Computed values

NiCuAl (I4mm, tetragonal); LDA (remark: doubtful: it includes the strain energy of another functional's geometry); energy of formation: -0.33 eV/atom
Ag<sub>3</sub>Au<sub>3</sub>InSn (P3m1, trigonal), 2 + 2 superlattice; LDA (remark: doubtful: it includes the strain energy of another functional's geometry); energy of formation: -0.08 eV/atom
Ga4P2SbAs (Cm), 1 + 1 superlattice; PET-OMAD-S (machine-learned potential); energy of formation: -0.26 eV/atom
TaNbCTe (Imm2, orthorhombic); rVV10 (remark: doubtful: it includes the strain energy of another functional's geometry); energy of formation: 0.09 eV/atom
Ti<sub>4</sub>Ta<sub>2</sub>AlCrC<sub>4</sub> (P-3m1, trigonal), 2 + 2 superlattice; PET-OMat-S (machine-learned potential); energy of formation: -0.63 eV/atom
PtPdSiGe (Pc, monoclinic), 2 + 2 superlattice; PBE; energy of formation: -0.53 eV/atom
Ti6BSi2 (P-62m); LDA (remark: doubtful: it includes the strain energy of another functional's geometry); energy of formation: -0.68 eV/atom
FeHgSb<sub>2</sub> (P-3m1, trigonal); PBE (remark: doubtful: it includes the strain energy of another functional's geometry); energy of formation: 0.15 eV/atom
SnCdSeS (P3m1, trigonal), 3 + 3 superlattice; PBEsol; energy of formation: -0.47 eV/atom
In<sub>3</sub>Ga<sub>3</sub>P<sub>2</sub>As<sub>2</sub>Sb<sub>2</sub> (Pmm2, orthorhombic), 1 + 1 superlattice; PBEsol; energy of formation: -0.16 eV/atom
ZrTaSi<sub>2</sub> (Pmn2<sub>1</sub>, orthorhombic); r2SCAN (remark: doubtful: it includes the strain energy of another functional's geometry); energy of formation: -0.70 eV/atom
KLaTiRuO6 (P4mm), 1 + 1 superlattice; MACE-MPA-0 (machine-learned potential); energy of formation: -2.53 eV/atom
InGaAlAs<sub>2</sub>Sb (Pmm2, orthorhombic), 1 + 1 superlattice; PET-OMat-S (machine-learned potential); energy of formation: -0.24 eV/atom
AlGaCO (R3m, rhombohedral), 4 + 4 superlattice; PBEsol; energy of formation: -0.78 eV/atom
Li<sub>2</sub>Al<sub>2</sub>P<sub>2</sub>IBr (P3m1, trigonal), 1 + 1 superlattice; PBE (remark: doubtful: it includes the strain energy of another functional's geometry); energy of formation: -0.20 eV/atom
AgCuPdSn (Pmn2<sub>1</sub>, orthorhombic); AM05; energy of formation: -0.17 eV/atom